DFT results

- Hg1 Li1 Na1 Te2 (P-4m2, no. 115): PET-MAD-S 1.6 (machine-learned potential) volume 30.6 Å³/atom